DFT results

Calculations on Sc2Se2Te (Immm, no. 71) (biaxial ε∥ = +1%, (001) plane) with r²SCAN0 yield a theoretical smallest direct gap of 3.024 eV.